First-principles data

reaction NiCp(NO)* + H* → Ni(NO)* + CpH* on Si-terminated NiSi2(111) precovered with 7.8 H per nm², in-plane cell area 1.15 nm² / harmonic transition-state theory on RPBE//rev-vdW-DF2 (remark: the layer rearranges into a higher form than its reference, and a lower one may exist; the surface itself rearranges; DFT didn't follow the whole path; may be too fast, as any rise to the separated fragments isn't counted) / log10 of the forward rate constant in s⁻¹ (200 °C, per site at unit coverages) 2.5 / log10 of the forward rate constant in s⁻¹ (300 °C, per site at unit coverages) 4.3 / log10 of the forward rate constant in s⁻¹ (400 °C, per site at unit coverages) 5.5
ordered Mg₀.₇₅Cd₀.₂₅Te in #215, silicon incorporated on the tellurium sublattice, chemically ordered alloy, growth conditions giving the lowest formation energy, Δμ(Si) = 0 eV, Δμ(Te) = -1.03 eV with respect to elemental Si and Te / r²SCAN+rVV10 with HSE06 band edges (remark: an unsure finite-size correction; not checked against measurements) / formation energy with Fermi level at valence band top (charge +4) 1.32 eV